Calculated properties

We ran r2SCAN meta-GGA on InTaO [P4mm] and found that its magnetization M is 0.00 μ_B/atom.
When CuCoScF7 [P-1] is calculated with r²SCAN+U, the magnetization M is 0.03 μ_B/atom.
When Sc3Si4Bi3 [P4/mmm] is calculated with r²SCAN+rVV10 (remark: the magnetic order is undecided), the magnetization M is 0.00 μ_B/atom.
We ran r2SCAN meta-GGA on scandium fluoride (ScF3) [P6_322] and found that its magnetization M is 0.00 μ_B/atom.
We ran r2SCAN meta-GGA on Sr3Mo2Al3 [Cmcm] (remark: the magnetic order is undecided) and found that its magnetization M is 0.05 μ_B/atom.
We ran r2SCAN meta-GGA on GaTiN [Cmcm] and found that its magnetization M is 0.00 μ_B/atom.
We ran r2SCAN meta-GGA on MnCoAl [P4_2/mnm] and found that its magnetization M is 0.00 μ_B/atom.
We ran r2SCAN meta-GGA on Zr6Ta2NbC2N7 [R3m] and found that its magnetization M is 0.00 μ_B/atom.
We ran r2SCAN meta-GGA on Co3Rh4ZnAl4 [P4/mmm] (remark: the magnetic order is undecided) and found that its magnetization M is 0.00 μ_B/atom.
When bismuth arsenide (BiAs) [R-3m] is calculated with r²SCAN+rVV10, the magnetization M is 0.00 μ_B/atom.
When Hf5Ti2B2 [Pmmn] is calculated with r2SCAN meta-GGA (remark: the magnetic order is undecided), the magnetization M is 0.00 μ_B/atom.
We ran r2SCAN meta-GGA on FeNi4GaTe2 [R3m] and found that its magnetization M is 0.00 μ_B/atom.
When Mo5N4 [Cmmm] is calculated with r2SCAN meta-GGA, the magnetization M is 0.00 μ_B/atom.
When CuBe2 [P-3m1] is calculated with r2SCAN meta-GGA, the magnetization M is 0.00 μ_B/atom.
When CaCuNiTe3 [P3] is calculated with r2SCAN meta-GGA, the magnetization M is 0.00 μ_B/atom.
We ran r²SCAN+rVV10 on KNaBa2S3 [R3m] and found that its magnetization M is 0.00 μ_B/atom.